First-principles data

Ta6W [C2/m]; SevenNet-l3i5 (machine-learned potential); B_0 204 GPa
NOF (nitrosyl fluoride) [P212121]; rVV10; B_0 12 GPa